Calculated properties

compound & space group & method & chroma C* & lightness L* & red–green coordinate a* & b* value & lowest plasma energy ħω_p over all polarisations [eV] & median-to-maximum ratio of the plasma frequencies along the three principal axes \\
\hline
NpBi3 & I4/mmm & DFT-r2SCAN & 4 & 81 & 4 & 1 & 4.15 & 0.87 \\